Computed values

HfZrSe2Te2 (P-3m1) was studied in HSE06+D3(BJ), where its compression modulus equals 39 GPa.

ScZr2Al (P4/mmm) was studied in MS2, where its density of states N(E) averaged over approximately EF ± 0.2 eV equals 1.011 states/eV per atom.

Within MACE-MPA-0 (machine-learned potential), LaAgOSe (P4/nmm) is found to have a C44 of 25.48 GPa, a Poisson's ratio νH in the Hill approximation of 0.300, a longitudinal wave velocity of the polycrystalline aggregate of 3.958 km/s, a transverse acoustic velocity vT in polycrystalline form of 2.114 km/s and a Debye temperature derived from elastic moduli of 258.5 K.

Within PBEsol, Li2ZnScInSe4S (Cm) is found to have a me* of 0.38 m_e.

MnCo (Pm-3m) (+2.4% biaxial strain in the (110) plane) was studied in optB88-vdW, where its volume per atom equals 11.8 Å3/atom.

Au3SbSe4 (I-42m) was studied in PBEsol, where its Debye temperature derived from elastic moduli equals 132.7 K.

TaVB4 (P6/mmm) (1 + 1 superlattice) was studied in PET-OMat-S (machine-learned potential), where its volume per atom equals 8.5 Å3/atom.

Within vdW-DF3-opt2, La6P4TeSe (C2/m) is found to have a density of states N(E) averaged over approximately EF ± 0.4 eV of 0.334 states/eV per atom and an E_mix (ref. La3P2Te and La3P2Se, both Immm) of 1.952 meV/atom.

Zr2AuGa (I4/mmm) was studied in PBEsol, where its volume per atom equals 18.6 Å3/atom.

Within r2SCAN, LuZr3In2 (P-3m1) is found to have a density of states N(E) averaged over approximately EF ± 0.2 eV of 0.877 states/eV per atom, a Hill shear modulus of 47.71 GPa, a Young's modulus (Voigt–Reuss–Hill average) of 121.8 GPa, a C11 of 166.6 GPa, a C12 of 85.67 GPa and a C13 of 38.91 GPa.

In2Ni2Te (P-6m2) was studied in r2SCAN, where its lowest Γ-point phonon frequency excluding acoustic modes (imaginary reported as negative) equals 45.69 cm-1.

Within PET-MAD-S 1.6 (machine-learned potential), ordered Hf0.75Ti0.25C (P4/mmm) is found to have an enthalpy of formation of -1.07 eV atom⁻¹.

Within r2SCAN, RuPt2 (C2/m) is found to have a calculated bandgap energy of 0.00 eV.

Mg2BC2 (I4/mmm) was studied in r2SCAN, where its density of states N(E) averaged over approximately EF ± 0.2 eV equals 0.188 states/eV per atom.

ordered Mg0.75Zn0.25O (C2/m) was studied in MVS, where its calculated smallest direct gap equals 4.875 eV.

Nb3Ta2Mo (Amm2) was studied in LDA, where its density of states N(E) averaged over approximately EF ± 0.2 eV equals 1.144 states/eV per atom.

HgCu2Bi (Pmmn) was studied in r2SCAN, where its density equals 11.29 g/cm³, its average nearest-neighbor distance ⟨dNN⟩ equals 2.621 Å, its unit-cell edge length a equals 4.277 Å, its lattice constant b equals 5.106 Å, its c-axis length equals 7.228 Å and its mean distance d_avg of the 6 nearest atoms from the Hg site equals 2.727 Å.

Ti6CuRu2Zn3 (Cmmm) was studied in HSEsol, where its density of states N(E) averaged over approximately EF ± 0.4 eV equals 0.490 states/eV per atom and its highest Γ-point phonon frequency of the simulation cell equals 304.8 cm-1.

HfCuAl (P4/nmm) was studied in SevenNet-l3i5 (machine-learned potential) (remark: without LO-TO splitting), where its highest Γ-point phonon frequency equals 323 cm-1.

MgW4AlC2 (P-6m2) was studied in PBEsol, where its C33 equals 320.6 GPa, its C44 equals 129.1 GPa, its Poisson's ratio νH in the Hill approximation equals 0.251, its longitudinal wave velocity of the polycrystalline aggregate equals 5.279 km/s, its transverse acoustic velocity vT in polycrystalline form equals 3.046 km/s and its Debye temperature derived from elastic moduli equals 422.4 K.

strontium gallate (P2_1/m) (on the lattice of SrIn2O4) was studied in PBEsol, where its average nearest-neighbor distance ⟨dNN⟩ equals 2.104 Å and its mean distance d_avg of the 6 nearest atoms from the Ga site equals 2.108 Å.

ordered MgSe0.5Te0.5 (I-42d) was studied in DD-RSH-CAM, where its calculated bandgap energy equals 3.64 eV.

Within PET-MAD-S 1.6 (machine-learned potential), InGa3PSbAs2 (Pmm2) is found to have an enthalpy of formation of -0.37 eV atom⁻¹.

Within DD-PBE0, CaCsSCl (R3m) (on the lattice of CaTlSCl) is found to have a calculated smallest direct gap of 5.284 eV.

AgAlGeSe3S (P1) was studied in HSE06, where its calculated bandgap energy equals 2.56 eV.

Within HSE06, Rb4SnGe3Sb2Bi2 (Cm) is found to have an enthalpy of formation of -0.24 eV atom⁻¹.

In experiments on unstrained VO2 (low-temperature phase, P21/c), the highest zone-centre phonon is 710 cm⁻¹ (infrared-active, E perpendicular to a_m, infrared spectroscopy). Within PBEsol, paramontroseite vanadium dioxide (+3.6% shear strain between [001] and [100]) (remark: without LO-TO splitting) is found to have a highest Γ-point phonon frequency of 649 cm-1.

YHfInAl (P4mm) was studied in HSE06, where its compression modulus equals 83 GPa.

Within GFN1-xTB (tight binding), In5AlP4As2 (P3m1) (+2.4% biaxial strain in the (0001) plane) is found to have a volume per atom of 26.6 Å3/atom.

CaRhZn2 (R3m) was studied in PET-MAD-S 1.6 (machine-learned potential), where its C44 equals 15.48 GPa, its Poisson's ratio νH in the Hill approximation equals 0.305, its longitudinal wave velocity of the polycrystalline aggregate equals 4.245 km/s, its transverse acoustic velocity vT in polycrystalline form equals 2.246 km/s and its Debye temperature derived from elastic moduli equals 274.6 K.

Within PBEsol, Rb2KTcO4 (I-4) (at 5 GPa) (remark: doubtful) is found to have a static dielectric constant ε0 of 7.4.

CsCuC2 (P4/mmm) was studied in rev-vdW-DF2, where its compression modulus equals 29 GPa.